crystal, symmetry, method, remark, formation energy [eV/atom]
BiScAs₂Se₄Te₂, "Cm, monoclinic", LDA, doubtful: it includes the strain energy of another functional's geometry, -0.47
intermetallic RuPdGa₂, "P4/mmm, tetragonal", PBEsol, -, -0.51
ordered Mg₀.₂Cd₀.₈Te, "Imm2, orthorhombic", BEEF-vdW, -, -0.54
PbSrSSe, "P4/mmm, tetragonal", RPA@r²SCAN, -, -1.54
intermetallic InY₄Zn₂Al, "R3̄m, rhombohedral", HSE06, -, -0.49
Ta₄Sr₂CaBa₅O₁₈, "P6̄, hexagonal", PBEsol, -, -3.05
MgY2B6, P6/mmm, HSE06, -, -0.44
Cs3F2Cl, P-3m1, HSE06, -, -2.48
Sn₄Pb₂TeSe₅, "C2, monoclinic", MS-PBEl, doubtful: it includes the strain energy of another functional's geometry, -0.37
intermetallic ScZn₂Ga, "P4/mmm, tetragonal", LDA, -, -0.43
Si₄CGe₃, "P3m1, trigonal", r²SCAN, -, 0.29
ordered CdS₀.₈Se₀.₂, "I4̄, tetragonal", PET-OMAD-S (machine-learned potential), -, -0.62
Ir₄SO₃Cl₄, "P3m1, trigonal", r²SCAN+D3(BJ), -, -0.39
intermetallic LaZnGa, "Ima2, orthorhombic", PBEsol, -, -0.54
GaIn₃P₃Sb, "Pm, monoclinic", PBEsol, -, -0.15
rhodium palladium nickel germanide RhPdNi₂Ge₂, "P4mm, tetragonal", HSE06, -, -0.57